MACE-MPA-0 (machine-learned potential) predicts that MgBiO3 (R-3) has a C44 of 57.52 GPa, a polycrystalline Poisson's ratio ν (Hill average) of 0.293, a longitudinal wave velocity of the polycrystalline aggregate of 5.563 km/s, a polycrystalline transverse sound velocity of 3.012 km/s and a θ_D from the mean sound velocity of 415.9 K.
DFT (r2SCAN) predicts that GaAlO3 (R3c) has a C44 of 118.7 GPa, a polycrystalline Poisson's ratio ν (Hill average) of 0.269, a longitudinal wave velocity of the polycrystalline aggregate of 8.946 km/s, a polycrystalline transverse sound velocity of 5.030 km/s and a θ_D from the mean sound velocity of 799.2 K.
SevenNet-0 (machine-learned potential) gives aluminum niobate (I4_1md) a C44 of 102.0 GPa, a polycrystalline Poisson's ratio ν (Hill average) of 0.298, a longitudinal wave velocity of the polycrystalline aggregate of 8.395 km/s, a polycrystalline transverse sound velocity of 4.502 km/s and a θ_D from the mean sound velocity of 679.4 K.
DFT-PBEsol predicts that RbCdSbBr6 (P312) has a C44 of 5.20 GPa, a polycrystalline Poisson's ratio ν (Hill average) of 0.338, a longitudinal wave velocity of the polycrystalline aggregate of 2.118 km/s, a polycrystalline transverse sound velocity of 1.049 km/s and a θ_D from the mean sound velocity of 104.9 K.
PET-OMat-S (machine-learned potential) predicts that PtAuCuIn (I-4m2) has a C44 of 33.25 GPa, a polycrystalline Poisson's ratio ν (Hill average) of 0.400, a longitudinal wave velocity of the polycrystalline aggregate of 3.561 km/s, a polycrystalline transverse sound velocity of 1.454 km/s and a θ_D from the mean sound velocity of 192.4 K.
MEAM (force field) predicts that MnCo8 (I4/mmm) has a C44 of 99.93 GPa, a polycrystalline Poisson's ratio ν (Hill average) of 0.316, a longitudinal wave velocity of the polycrystalline aggregate of 5.856 km/s, a polycrystalline transverse sound velocity of 3.037 km/s and a θ_D from the mean sound velocity of 453.6 K.
DFT-PBEsol predicts that Fr2Se (Fm-3m) has a C44 of 4.28 GPa, a polycrystalline Poisson's ratio ν (Hill average) of 0.326, a longitudinal wave velocity of the polycrystalline aggregate of 1.892 km/s, a polycrystalline transverse sound velocity of 0.962 km/s and a θ_D from the mean sound velocity of 87.15 K.
MACE-MPA-0 (machine-learned potential) predicts that Hf4C2SiGe (P-6m2) has a C44 of 121.4 GPa, a polycrystalline Poisson's ratio ν (Hill average) of 0.261, a longitudinal wave velocity of the polycrystalline aggregate of 5.172 km/s, a polycrystalline transverse sound velocity of 2.941 km/s and a θ_D from the mean sound velocity of 388.0 K.
EAM (force field) predicts that Co4Pd8NiPt3 (R3m) has a C44 of 54.34 GPa, a largest normal-mode wavenumber at the simulation cell's Brillouin-zone center of 255.5 cm-1, a polycrystalline Poisson's ratio ν (Hill average) of 0.365, a longitudinal wave velocity of the polycrystalline aggregate of 4.754 km/s, a polycrystalline transverse sound velocity of 2.190 km/s and a θ_D from the mean sound velocity of 307.4 K.
EAM (force field) gives MgPt4Pd4 (I4/mmm) a C44 of 73.41 GPa, a polycrystalline Poisson's ratio ν (Hill average) of 0.381, a longitudinal wave velocity of the polycrystalline aggregate of 4.136 km/s, a polycrystalline transverse sound velocity of 1.813 km/s and a θ_D from the mean sound velocity of 246.0 K.
PET-OMAD-S (machine-learned potential) gives MgRh5Zn4 (P4/mmm) a C44 of 107.2 GPa, a polycrystalline Poisson's ratio ν (Hill average) of 0.302, a longitudinal wave velocity of the polycrystalline aggregate of 5.251 km/s, a polycrystalline transverse sound velocity of 2.796 km/s and a θ_D from the mean sound velocity of 391.6 K.
SevenNet-0 (machine-learned potential) gives Fe3Pt (P6_3/mmc) a C44 of 17.87 GPa, a polycrystalline Poisson's ratio ν (Hill average) of 0.414, a longitudinal wave velocity of the polycrystalline aggregate of 3.981 km/s, a polycrystalline transverse sound velocity of 1.528 km/s and a θ_D from the mean sound velocity of 218.8 K.
DFT-PBEsol gives CdInPSe (R3m) a C44 of 19.68 GPa, a polycrystalline Poisson's ratio ν (Hill average) of 0.326, a longitudinal wave velocity of the polycrystalline aggregate of 4.146 km/s, a polycrystalline transverse sound velocity of 2.106 km/s and a θ_D from the mean sound velocity of 235.1 K.
DFT (r2SCAN) predicts that ZrCo4P2 (P4_2/mnm) (remark: doubtful) has a C44 of 113.0 GPa, a polycrystalline Poisson's ratio ν (Hill average) of 0.268, a longitudinal wave velocity of the polycrystalline aggregate of 6.244 km/s, a polycrystalline transverse sound velocity of 3.515 km/s and a θ_D from the mean sound velocity of 508.1 K.
PET-OMat-S (machine-learned potential) gives CsScS2 (R3m) a C44 of 20.86 GPa, a polycrystalline Poisson's ratio ν (Hill average) of 0.264, a longitudinal wave velocity of the polycrystalline aggregate of 4.549 km/s, a polycrystalline transverse sound velocity of 2.578 km/s and a θ_D from the mean sound velocity of 287.0 K.
MACE-MPA-0 (machine-learned potential) gives Y2IrAuC (P4/mmm) a C44 of 28.60 GPa and a polycrystalline Poisson's ratio ν (Hill average) of 0.315.
optB86b-vdW predicts that La2PbI2 (P-3m1) has a C44 of 9.07 GPa and a polycrystalline Poisson's ratio ν (Hill average) of 0.276.
PET-OMat-S (machine-learned potential) predicts that ZrNbCGe (P-3m1) has a C44 of 136.9 GPa, a polycrystalline Poisson's ratio ν (Hill average) of 0.233, a longitudinal wave velocity of the polycrystalline aggregate of 6.605 km/s, a polycrystalline transverse sound velocity of 3.896 km/s and a θ_D from the mean sound velocity of 515.2 K.
MACE-MPA-0 (machine-learned potential) predicts that InSnBr3 (R-3) has a C44 of 4.92 GPa, a polycrystalline Poisson's ratio ν (Hill average) of 0.382, a longitudinal wave velocity of the polycrystalline aggregate of 1.833 km/s, a polycrystalline transverse sound velocity of 0.801 km/s and a θ_D from the mean sound velocity of 77.82 K.
hybrid DFT (HSE06) gives SrCaZnN2 (I4mm) a C44 of 25.22 GPa, a polycrystalline Poisson's ratio ν (Hill average) of 0.276, a longitudinal wave velocity of the polycrystalline aggregate of 5.621 km/s, a polycrystalline transverse sound velocity of 3.126 km/s and a θ_D from the mean sound velocity of 398.1 K.
DFT-PBEsol gives AuAgSb (F-43m) a C44 of 8.18 GPa, a polycrystalline Poisson's ratio ν (Hill average) of 0.469, a longitudinal wave velocity of the polycrystalline aggregate of 3.120 km/s, a polycrystalline transverse sound velocity of 0.755 km/s and a θ_D from the mean sound velocity of 91.46 K.
EAM (force field) gives FePd2Au (P4/mmm) a C44 of 70.62 GPa, a polycrystalline Poisson's ratio ν (Hill average) of 0.382, a longitudinal wave velocity of the polycrystalline aggregate of 4.179 km/s, a polycrystalline transverse sound velocity of 1.827 km/s and a θ_D from the mean sound velocity of 251.8 K.
EAM (force field) gives FePdNi (I4mm) a C44 of 87.87 GPa, a polycrystalline Poisson's ratio ν (Hill average) of 0.375, a longitudinal wave velocity of the polycrystalline aggregate of 4.569 km/s, a polycrystalline transverse sound velocity of 2.041 km/s and a θ_D from the mean sound velocity of 294.8 K.
SevenNet-0 (machine-learned potential) predicts that Mg2Au2Ag (P4/mbm) has a C44 of 24.48 GPa, a polycrystalline Poisson's ratio ν (Hill average) of 0.391, a longitudinal wave velocity of the polycrystalline aggregate of 3.140 km/s, a polycrystalline transverse sound velocity of 1.328 km/s and a θ_D from the mean sound velocity of 167.1 K.